Relaxed structures from a DFT study of NiCl adsorbed on Ni-terminated δ-Ni2Si(100) (axes b < a < c) precovered with 3.8 N(CH3)2 per nm²

They can include metastable forms and reference structures, such as a clean host or a free molecule. Learned potentials proposed many of the starting structures, and made any amorphous part.

A slab (C8ClH24N4Ni49Si24), relaxed in rev-vdW-DF2 with the first 32 atoms held:
110
Lattice="10.2355 0 0 -0.551 10.2207 0 0 0 25" pbc="T T F"
Ni 0.311 1.679 6
Ni 7.85 4.234 6
Ni 5.154 6.789 6
Ni 2.457 9.344 6
Ni 4.737 0.949 6.646
Ni 2.041 3.504 6.646
Ni 9.58 6.059 6.646
Ni 6.883 8.614 6.646
Si 9.008 0.055 6.872
Si 6.311 2.61 6.872
Si 3.615 5.165 6.872
Si 0.918 7.72 6.872
Si 2.542 1.332 7.232
Si -0.155 3.887 7.232
Si 7.384 6.443 7.232
Si 4.687 8.998 7.232
Ni 8.507 2.226 7.459
Ni 5.81 4.782 7.459
Ni 3.114 7.337 7.459
Ni 0.417 9.892 7.459
Ni 6.777 0.401 8.104
Ni 4.081 2.956 8.104
Ni 1.384 5.511 8.104
Ni 8.923 8.067 8.104
Ni 0.762 2.154 8.508
Ni 8.3 4.709 8.508
Ni 5.604 7.264 8.508
Ni 2.907 9.819 8.508
Ni 9.268 0.329 9.154
Ni 6.571 2.884 9.154
Ni 3.874 5.439 9.154
Ni 1.178 7.994 9.154
Si 5.005 1.21 9.334
Si 2.278 3.777 9.29
Si 9.844 6.324 9.349
Si 7.137 8.898 9.408
Si 8.737 2.465 9.775
Si 6.046 5.033 9.77
Si 3.358 7.598 9.761
Si 0.643 10.122 9.777
Ni 2.781 1.581 9.869
Ni 0.073 4.137 9.947
Ni 7.632 6.703 9.897
Ni 4.936 9.262 9.965
Ni 7.224 0.845 10.616
Ni 4.478 3.371 10.554
Ni 1.815 6.014 10.568
Ni 9.3 8.478 10.607
Ni 0.354 1.731 11.017
Ni 7.901 4.283 11.005
Ni 5.213 6.888 11.002
Ni 2.547 9.39 11.005
Ni 2.007 3.475 11.518
Ni 4.688 0.971 11.59
Ni 9.593 5.993 11.609
Ni 6.862 8.613 11.695
Si 3.58 5.145 11.929
Si 6.227 2.611 12.097
Ni 0.431 9.87 12.146
Si 2.533 1.347 12.172
Ni 8.48 2.203 12.242
Ni 5.795 4.805 12.165
Si 7.413 6.425 12.192
Si 0.887 7.644 12.172
Si 8.428 10.213 12.206
Ni 3.102 7.317 12.296
Si -0.117 3.881 12.361
Si 4.698 9.07 12.357
Ni 1.446 5.472 12.938
Ni 6.677 0.538 13.006
Ni 3.995 3.063 13.018
Ni 8.997 7.93 13.037
N 9.373 3.062 13.85
N 3.998 8.269 13.864
H 0.713 1.661 14.111
H 7.865 4.529 14.123
H 5.467 6.756 14.095
Ni 7.664 9.419 14.217
H 2.465 9.706 14.154
H 1.531 4.463 14.52
C -0.045 2.189 14.705
N 3.42 3.448 14.723
C 8.455 3.819 14.715
C 4.876 7.447 14.709
C 3.132 9.065 14.745
H 2.99 5.517 14.755
C 2.554 4.545 15.047
N 8.841 8.147 14.951
H 0.24 9.486 15.041
H 9.54 1.444 15.193
H 7.769 3.12 15.222
Cl 6.813 0.501 15.253
H 7.432 6.596 15.269
H 5.547 8.094 15.299
H 4.262 6.86 15.413
H 2.52 8.381 15.354
H 3.747 9.689 15.414
H 4.412 1.794 15.543
H 0.454 2.786 15.489
H 9.034 4.368 15.477
C -0.242 8.715 15.654
C 3.655 2.537 15.825
C 8.24 7.115 15.796
H 0.497 7.921 15.874
H 2.731 1.995 16.121
H 2.303 4.594 16.123
H 9.005 6.372 16.085
H 9.677 9.162 16.618
H 4.018 3.076 16.723
H 7.838 7.562 16.726

A slab (C8ClH24N4Ni49Si24), relaxed in rev-vdW-DF2 with the first 32 atoms held:
110
Lattice="10.2355 0 0 -0.551 10.2207 0 0 0 25" pbc="T T F"
Ni 0.311 1.679 6
Ni 7.85 4.234 6
Ni 5.154 6.789 6
Ni 2.457 9.344 6
Ni 4.737 0.949 6.646
Ni 2.041 3.504 6.646
Ni 9.58 6.059 6.646
Ni 6.883 8.614 6.646
Si 9.008 0.055 6.872
Si 6.311 2.61 6.872
Si 3.615 5.165 6.872
Si 0.918 7.72 6.872
Si 2.542 1.332 7.232
Si -0.155 3.887 7.232
Si 7.384 6.443 7.232
Si 4.687 8.998 7.232
Ni 8.507 2.226 7.459
Ni 5.81 4.782 7.459
Ni 3.114 7.337 7.459
Ni 0.417 9.892 7.459
Ni 6.777 0.401 8.104
Ni 4.081 2.956 8.104
Ni 1.384 5.511 8.104
Ni 8.923 8.067 8.104
Ni 0.762 2.154 8.508
Ni 8.3 4.709 8.508
Ni 5.604 7.264 8.508
Ni 2.907 9.819 8.508
Ni 9.268 0.329 9.154
Ni 6.571 2.884 9.154
Ni 3.874 5.439 9.154
Ni 1.178 7.994 9.154
Si 4.997 1.196 9.277
Si 2.279 3.776 9.273
Si 9.837 6.33 9.348
Si 7.139 8.881 9.4
Si 6.06 5.059 9.712
Si 8.749 2.486 9.753
Si 3.353 7.58 9.779
Si 0.648 10.135 9.777
Ni 2.794 1.596 9.863
Ni 7.624 6.7 9.934
Ni 0.087 4.146 9.954
Ni 4.926 9.228 9.955
Ni 4.534 3.453 10.543
Ni 7.209 0.777 10.557
Ni 1.803 6.014 10.584
Ni 9.296 8.49 10.607
Ni 2.55 9.397 10.985
Ni 0.4 1.754 11.069
Ni 7.756 4.318 11.101
Ni 5.202 6.771 11.059
Ni 4.712 0.983 11.512
Ni 2.097 3.506 11.505
Ni 9.565 5.971 11.585
Ni 6.828 8.602 11.697
Si 6.278 2.647 11.932
Si 3.592 5.165 11.951
Si 9.002 0.014 12.113
Ni 8.496 2.217 12.093
Ni 0.452 9.857 12.15
Si 2.573 1.35 12.171
Si 7.35 6.403 12.239
Si 0.846 7.61 12.161
Si -0.139 3.8 12.317
Ni 3.059 7.326 12.317
Si 4.667 9.103 12.327
Ni 5.72 4.815 12.701
Ni 6.684 0.59 12.944
Ni 4.173 2.949 12.961
Ni 1.431 5.418 12.978
Ni 8.957 7.908 13.024
N 3.903 8.411 13.842
H 2.303 9.793 14.039
N 0.342 4.099 14.084
Ni 7.732 9.529 14.127
H 5.346 6.903 14.216
H 1.826 2.59 14.342
N 4.978 4.032 14.393
H 9 5.473 14.377
H 6.889 3.142 14.649
H 3.15 5.082 14.735
C 3.029 9.262 14.666
C 4.76 7.654 14.762
C 0.946 2.995 14.855
C 9.574 4.737 14.947
N 8.768 8.186 14.942
H 0.208 2.184 15.005
H 0.24 9.424 15.042
Cl 6.852 0.506 15.2
C 6.084 3.588 15.243
H 3.633 9.995 15.229
C 3.956 4.571 15.292
H 7.231 6.766 15.295
H 5.432 8.339 15.3
H 8.891 3.979 15.372
H 2.484 8.621 15.375
H 4.116 7.152 15.496
C -0.299 8.698 15.662
H 1.256 3.374 15.842
H 6.489 4.451 15.808
H -0.147 5.247 15.779
H 3.511 3.75 15.883
C 7.981 7.342 15.85
H 0.388 7.868 15.92
H 5.741 2.839 15.981
H 4.403 5.278 16.015
H 8.633 6.638 16.395
H 7.469 7.965 16.607
H 9.628 9.192 16.604

A slab (C8ClH24N4Ni49Si24, net moment 0.5 μB), relaxed in rev-vdW-DF2 with the first 32 atoms held:
110
Lattice="10.2355 0 0 -0.551 10.2207 0 0 0 25" pbc="T T F"
Ni 0.311 1.679 6
Ni 7.85 4.234 6
Ni 5.154 6.789 6
Ni 2.457 9.344 6
Ni 4.737 0.949 6.646
Ni 2.041 3.504 6.646
Ni 9.58 6.059 6.646
Ni 6.883 8.614 6.646
Si 9.008 0.055 6.872
Si 6.311 2.61 6.872
Si 3.615 5.165 6.872
Si 0.918 7.72 6.872
Si 2.542 1.332 7.232
Si -0.155 3.887 7.232
Si 7.384 6.443 7.232
Si 4.687 8.998 7.232
Ni 8.507 2.226 7.459
Ni 5.81 4.782 7.459
Ni 3.114 7.337 7.459
Ni 0.417 9.892 7.459
Ni 6.777 0.401 8.104
Ni 4.081 2.956 8.104
Ni 1.384 5.511 8.104
Ni 8.923 8.067 8.104
Ni 0.762 2.154 8.508
Ni 8.3 4.709 8.508
Ni 5.604 7.264 8.508
Ni 2.907 9.819 8.508
Ni 9.268 0.329 9.154
Ni 6.571 2.884 9.154
Ni 3.874 5.439 9.154
Ni 1.178 7.994 9.154
Si 4.997 1.211 9.315
Si 2.289 3.778 9.301
Si 9.845 6.325 9.313
Si 7.128 8.89 9.383
Si 8.743 2.475 9.752
Si 6.038 5.034 9.773
Si 3.348 7.572 9.777
Si 0.645 10.128 9.781
Ni 2.78 1.578 9.881
Ni 0.091 4.146 9.933
Ni 7.627 6.701 9.883
Ni 4.916 9.246 9.941
Ni 7.18 0.801 10.561
Ni 4.467 3.387 10.572
Ni 1.842 5.979 10.594
Ni 9.292 8.493 10.604
Ni 7.908 4.31 11.044
Ni 5.219 6.909 11.006
Ni 2.545 9.365 11.008
Ni 0.363 1.74 11.068
Ni 2.041 3.493 11.527
Ni 9.599 6.028 11.541
Ni 4.695 0.949 11.56
Ni 6.876 8.626 11.672
Si 6.232 2.628 12.047
Si 9.01 0.029 12.117
Ni 8.458 2.216 12.114
Si 0.887 7.635 12.144
Si 2.541 1.338 12.184
Ni 5.786 4.832 12.155
Si 3.539 5.079 12.167
Si 7.423 6.447 12.179
Ni 0.448 9.861 12.161
Si -0.179 3.824 12.283
Ni 3.087 7.268 12.312
Si 4.699 9.046 12.329
Ni 6.703 0.547 12.944
Ni 4.088 2.947 13.037
Ni 1.349 5.459 13.01
Ni 8.997 7.94 13.05
N 3.986 8.264 13.834
N 0.186 4.15 14.062
H 5.535 6.848 14.091
H 2.457 9.701 14.116
Ni 7.792 9.592 14.164
H 1.649 2.641 14.272
H 8.826 5.509 14.34
H 5.735 4.598 14.699
C 4.821 7.419 14.696
C 3.122 9.062 14.71
C 0.838 3.093 14.848
N 4.332 3.034 14.856
C 9.332 4.703 14.879
N 8.855 8.269 14.971
H 0.35 9.48 14.988
H 0.104 2.314 15.131
H 8.602 3.912 15.136
Cl 6.875 0.579 15.199
H 4.175 6.709 15.241
H 2.51 8.38 15.321
H 3.022 1.489 15.439
C 5.326 3.904 15.448
H 7.318 6.874 15.418
H 5.362 8.05 15.42
H 3.744 9.684 15.373
C -0.197 8.801 15.653
H 1.264 3.534 15.764
H 9.759 5.105 15.812
C 3.783 2.156 15.859
H 6.168 3.313 15.866
C 8.086 7.463 15.928
H 0.474 7.972 15.953
H 4.578 1.534 16.318
H 4.891 4.49 16.285
H 8.752 6.774 16.476
H -0.489 9.352 16.568
H 3.324 2.74 16.685
H 7.6 8.116 16.677

A slab (C8ClH24N4Ni49Si24), relaxed in rev-vdW-DF2 with the first 32 atoms held:
110
Lattice="10.2355 0 0 -0.551 10.2207 0 0 0 25" pbc="T T F"
Ni 0.311 1.679 6
Ni 7.85 4.234 6
Ni 5.154 6.789 6
Ni 2.457 9.344 6
Ni 4.737 0.949 6.646
Ni 2.041 3.504 6.646
Ni 9.58 6.059 6.646
Ni 6.883 8.614 6.646
Si 9.008 0.055 6.872
Si 6.311 2.61 6.872
Si 3.615 5.165 6.872
Si 0.918 7.72 6.872
Si 2.542 1.332 7.232
Si -0.155 3.887 7.232
Si 7.384 6.443 7.232
Si 4.687 8.998 7.232
Ni 8.507 2.226 7.459
Ni 5.81 4.782 7.459
Ni 3.114 7.337 7.459
Ni 0.417 9.892 7.459
Ni 6.777 0.401 8.104
Ni 4.081 2.956 8.104
Ni 1.384 5.511 8.104
Ni 8.923 8.067 8.104
Ni 0.762 2.154 8.508
Ni 8.3 4.709 8.508
Ni 5.604 7.264 8.508
Ni 2.907 9.819 8.508
Ni 9.268 0.329 9.154
Ni 6.571 2.884 9.154
Ni 3.874 5.439 9.154
Ni 1.178 7.994 9.154
Si 4.98 1.218 9.328
Si 9.826 6.334 9.305
Si 7.147 8.865 9.326
Si 2.312 3.773 9.383
Si 6.049 5.065 9.708
Si 8.738 2.479 9.788
Si 3.379 7.544 9.789
Si 0.652 10.159 9.761
Ni 0.089 4.135 9.888
Ni 4.921 9.228 9.886
Ni 2.793 1.594 9.96
Ni 7.623 6.694 9.985
Ni 1.778 5.914 10.53
Ni 9.348 8.543 10.54
Ni 7.183 0.774 10.559
Ni 4.53 3.499 10.577
Ni 0.412 1.781 11.002
Ni 2.474 9.38 10.999
Ni 7.781 4.319 11.096
Ni 5.268 6.597 11.274
Ni 9.55 6.017 11.521
Ni 4.703 0.844 11.563
Ni 2.07 3.528 11.649
Ni 6.844 8.545 11.571
Si 6.285 2.557 11.805
Si 0.861 7.678 12.007
Ni 3.104 7.276 12.105
Si 8.343 10.185 12.134
Ni 8.513 2.205 12.161
Si -0.161 3.888 12.2
Si 4.69 8.927 12.19
Ni 0.324 9.869 12.204
Si 2.526 1.303 12.353
Si 7.376 6.34 12.431
Si 3.527 5.084 12.713
Ni 5.813 4.622 12.759
Ni 4.106 2.825 12.859
Ni 8.938 8.03 12.909
Ni 6.773 0.375 13.009
Ni 1.268 5.588 12.957
N 1.729 0.49 13.832
Ni 6.187 2.448 14.028
H 0.258 1.986 14.147
H 2.649 9.217 14.077
N 7.919 6.877 14.153
N 2.671 5.314 14.382
H 9.445 5.415 14.405
H 6.284 8.2 14.399
H 2.36 3.253 14.627
H 3.353 7.304 14.564
C 0.79 1.201 14.701
C 1.856 9.706 14.654
N 6.663 0.831 14.9
C 8.79 6.052 15.016
C 6.947 7.575 15.009
H 1.127 8.935 14.963
H 0.059 0.475 15.084
Cl 5.905 4.306 15.091
H 4.214 10.191 15.092
H 8.549 1.727 15.198
C 2.427 4.155 15.249
C 3.014 6.479 15.208
H 1.32 1.647 15.562
H 9.426 6.713 15.632
H 6.351 6.846 15.584
H 2.273 10.175 15.562
C 5.625 0.207 15.716
C 7.835 1.096 15.737
H 8.18 5.417 15.678
H 7.487 8.226 15.718
H 1.479 4.276 15.804
H 2.14 6.816 15.793
H 3.831 6.22 15.906
H 8.335 0.153 16.03
H 3.255 4.03 15.969
H 5.445 9.495 16.183
H 5.306 0.884 16.534
H 7.528 1.62 16.663

A slab (C8H24N4Ni48Si24), relaxed in rev-vdW-DF2 with the first 32 atoms held:
108
Lattice="10.2355 0 0 -0.551 10.2207 0 0 0 25" pbc="T T F"
Ni 0.311 1.679 6
Ni 7.85 4.234 6
Ni 5.154 6.789 6
Ni 2.457 9.344 6
Ni 4.737 0.949 6.646
Ni 2.041 3.504 6.646
Ni 9.58 6.059 6.646
Ni 6.883 8.614 6.646
Si 9.008 0.055 6.872
Si 6.311 2.61 6.872
Si 3.615 5.165 6.872
Si 0.918 7.72 6.872
Si 2.542 1.332 7.232
Si -0.155 3.887 7.232
Si 7.384 6.443 7.232
Si 4.687 8.998 7.232
Ni 8.507 2.226 7.459
Ni 5.81 4.782 7.459
Ni 3.114 7.337 7.459
Ni 0.417 9.892 7.459
Ni 6.777 0.401 8.104
Ni 4.081 2.956 8.104
Ni 1.384 5.511 8.104
Ni 8.923 8.067 8.104
Ni 0.762 2.154 8.508
Ni 8.3 4.709 8.508
Ni 5.604 7.264 8.508
Ni 2.907 9.819 8.508
Ni 9.268 0.329 9.154
Ni 6.571 2.884 9.154
Ni 3.874 5.439 9.154
Ni 1.178 7.994 9.154
Si 5.005 1.208 9.334
Si 2.285 3.785 9.333
Si 9.844 6.327 9.35
Si 7.136 8.892 9.351
Si 8.752 2.478 9.764
Si 6.037 5.021 9.79
Si 3.351 7.595 9.764
Si 0.64 10.128 9.782
Ni 2.781 1.585 9.87
Ni 7.621 6.693 9.895
Ni 0.084 4.148 9.956
Ni 4.935 9.25 9.956
Ni 1.833 6.004 10.55
Ni 7.245 0.877 10.55
Ni 4.464 3.36 10.583
Ni 9.309 8.474 10.602
Ni 0.349 1.757 11.009
Ni 7.904 4.241 11.026
Ni 5.158 6.843 11.026
Ni 2.533 9.387 11.009
Ni 4.707 0.93 11.585
Ni 2.023 3.473 11.584
Ni 9.531 6.025 11.602
Ni 6.852 8.564 11.602
Si 6.262 2.547 12.123
Si 3.554 5.113 12.121
Si 2.551 1.342 12.167
Ni 5.787 4.757 12.171
Si 7.358 6.415 12.195
Si 0.818 7.664 12.188
Ni 0.415 9.89 12.153
Si 8.407 10.173 12.187
Ni 8.489 2.162 12.322
Ni 3.049 7.316 12.32
Si -0.133 3.895 12.359
Si 4.694 9.02 12.359
Ni 6.775 0.402 12.867
Ni 1.385 5.509 12.867
Ni 4.097 2.975 13.06
Ni 8.892 8.035 13.073
N 9.388 3.108 13.873
N 3.946 8.263 13.872
H 0.709 1.688 14.126
H 7.832 4.525 14.129
H 5.442 6.782 14.127
H 2.446 9.743 14.127
C 0.005 2.272 14.731
C 8.499 3.9 14.735
C 4.784 7.417 14.733
C 3.066 9.069 14.73
N 4.132 3.016 14.882
N 8.915 8.061 14.906
H 0.123 9.585 15
H 5.673 1.594 15.072
H 2.631 4.479 15.068
H 7.483 6.553 15.231
H 9.604 1.577 15.302
H 7.884 3.219 15.346
H 4.136 6.767 15.345
H 2.404 8.395 15.299
H 0.571 2.903 15.439
H 9.096 4.544 15.405
H 5.396 8.046 15.402
H 3.666 9.666 15.44
C 5.042 2.246 15.697
C 3.314 3.885 15.695
C -0.476 8.952 15.665
C 8.131 7.238 15.791
H 5.702 2.908 16.298
H 3.94 4.579 16.297
H 0.211 8.382 16.329
H 9.154 9.607 16.33
H 4.488 1.612 16.423
H 2.708 3.299 16.419
H 8.783 6.637 16.462
H 7.494 7.861 16.457
